First-principles data

Task: estimate the DFT (r2SCAN) result for a Ni substitutional on Mg ($\mathrm{Ni_{Mg}}$) in magnesia (most favourable atomic arrangement for each defect charge) (remark: not checked against measurements).
Answer: E(0/-) - E$_{VBM}$ 4.87 eV, pressure derivative of the (0/-1) level position above the valence-band maximum 28 meV/GPa and pressure coefficient of the (0/-1) transition level relative to the conduction band, as depth below the CBM 33 meV/GPa

Task: estimate the DD-RSH-CAM result for Pt on Hf's site in HfZrO4 (P21) (an ordered alloy) (remark: spin-orbit coupling matters here, and is left out; less sure for a partly filled d or f shell; the carriers may be the host's own; a charge may not be stable).
Answer: E(2+/+) - E$_{VBM}$ 0.96 eV and E$_{CBM}$ - E(2+/+) 5.76 eV

Task: estimate the r2SCAN with HSE06 band edges + a polaron self-interaction correction result for Ge on P's site in GaAl3P4 (P-43m) (an ordered alloy) (remark: may be too deep; a charge may not be stable; this method missed its lab check).
Answer: E(0/-) - E$_{VBM}$ 0.82 eV and E$_{CBM}$ - E(0/-) 1.48 eV

Q: What does dielectric-dependent range-separated hybrid r2SCAN give for Ni on S's site in free-standing monolayer 1T-SnS2 (remark: the same atoms are lower as another defect; its spin or shape changed in this method; such values missed their lab check)?
A: The E(+/0) - E$_{VBM}$ is 2.26 eV, the E$_{CBM}$ - E(+/0) is 1.32 eV, the defect level ε(+1/0) with respect to the vacuum level is -5.76 eV, the E(0/-) - E$_{VBM}$ is 2.56 eV, the E$_{CBM}$ - E(0/-) is 1.02 eV and the defect level ε(0/-1) with respect to the vacuum level is -5.46 eV.

Task: estimate the hybrid DFT (HSE06) result for a Mn substitutional on Al ($\mathrm{Mn_{Al}}$) in cubic ordered Ga$_{0.75}$Al$_{0.25}$P (#215) (ordered phase of the alloy) (remark: less sure for a partly filled d or f shell; this method missed its lab check).
Answer: E(0/-) - E$_{VBM}$ 0.43 eV and E$_{CBM}$ - E(0/-) 1.86 eV

Q: What does hybrid DFT (HSE06) give for a Co substitutional on Sr ($\mathrm{Co_{Sr}}$) in cubic strontium titanium oxide (remark: not converged with the cell's size; less sure for a partly filled d or f shell; a charge may not be stable; the host's gap is unsure; this method missed its lab check)?
A: The E(3+/2+) - E$_{VBM}$ is 0.09 eV and the E$_{CBM}$ - E(3+/2+) is 3.24 eV.

Q: What does DD-r2SCAN give for a Ba–F defect pair ($\mathrm{Ba_{Hf}}$–$\mathrm{F_{O}}$) in monoclinic hafnium dioxide (#14) (O site, CN = 3 (Hf), d$_{avg}$ = 2.08 Å, M = 1 μB (q = -2), 0 μB (q = -3)) (remark: it has rearranged away from the named sites; one charge is never the lowest (negative U))?
A: The E(2-/3-) - E$_{VBM}$ is 6.09 eV and the E$_{CBM}$ - E(2-/3-) is 0.49 eV.

Task: estimate the r2SCAN+rVV10 with HSE06 band edges result for a Ca substitutional on Sb ($\mathrm{Ca_{Sb}}$) in orthorhombic antimony(III) sulfide (Wyckoff position 4c, coordinated by 6 S at an average distance of 2.84 Å) (remark: a lower state may be missing; this method missed its lab check).
Answer: E(+/-) - E$_{VBM}$ 0.48 eV and E$_{CBM}$ - E(+/-) 1.34 eV